Computed values

## Pd2PtMg3 (P4/mmm, #123)
r2SCAN results
density of electronic states g(E) within roughly 0.4 eV on either side of the Fermi level: 0.254 states/eV per atom